Simulation summary

crystal, space group, case, functional, result
CdHg3Te4, "Amm2, No. 38", sheared by +5.4% between the [001] and [100] axes, PET-MAD-S 1.6 (machine-learned potential), lowest ω_opt(Γ) (< 0 if imaginary) 13.05 cm^-1
Mo2RuIr5Al4, "I4/mmm, No. 139", -0.8% [100] uniaxial strain, r2SCAN, lowest ω_opt(Γ) (< 0 if imaginary) 100.8 cm^-1
CdSnSe2, P4/mmm, on the lattice of CdPbSe2, PBEsol, lowest ω_opt(Γ) (< 0 if imaginary) 30.43 cm^-1
CaSiTeO6, "P-6c2, No. 188", +4.5% [0001] uniaxial strain, PBEsol, lowest ω_opt(Γ) (< 0 if imaginary) 53.45 cm^-1; ε_∞ (isotropic average) 3.431; static refractive index n(0) averaged over directions 1.852; double refraction (n_e − n_o) -0.167
PtNiCu2, P4/mmm, -, PET-OMat-S (machine-learned potential), lowest ω_opt(Γ) (< 0 if imaginary) 131.8 cm^-1
Ti2W3, "R-3m, No. 166", (0001) plane strained biaxially by +2%, HSE06, lowest ω_opt(Γ) (< 0 if imaginary) 144.2 cm^-1
Nb2TiMo4, R3m, -, SevenNet-l3i5 (machine-learned potential), lowest ω_opt(Γ) (< 0 if imaginary) 105.7 cm^-1
Ba2SeH2, "I4/mmm, No. 139", -, BEEF-vdW, lowest ω_opt(Γ) (< 0 if imaginary) 67.62 cm^-1
FeCuC5N6O, "I4mm, No. 107", (001) plane strained biaxially by -2.4%, HSE06, lowest ω_opt(Γ) (< 0 if imaginary) -55.90 cm^-1
Ba2MgCrO6, "I4/mmm, No. 139", constrained to the Sr2MgCrO6 lattice, PET-MAD-S 1.6 (machine-learned potential), lowest ω_opt(Γ) (< 0 if imaginary) 150.1 cm^-1
AgNCO, "P21/m, No. 11", -4.5% axial strain along [100] at fixed cross-section, HSE06+D3, lowest ω_opt(Γ) (< 0 if imaginary) 40.29 cm^-1
B2NP, "P3m1, No. 156", (10-10) plane strained biaxially by +2%, N12, lowest ω_opt(Γ) (< 0 if imaginary) 288.3 cm^-1
SrCa3Zn2, P4mm, -, BLYP, lowest ω_opt(Γ) (< 0 if imaginary) 53.91 cm^-1
Sr2Ir2AlSi, P4mm, -4.5% biaxial strain in the (001) plane, HSE12, lowest ω_opt(Γ) (< 0 if imaginary) 93.86 cm^-1
Ti4MoPd3, "P4/mmm, No. 123", -, PET-MAD-S 1.6 (machine-learned potential), lowest ω_opt(Γ) (< 0 if imaginary) 66.72 cm^-1
Pb6CdS7, "I4/mmm, No. 139", -, HSE06, lowest ω_opt(Γ) (< 0 if imaginary) -73.61 cm^-1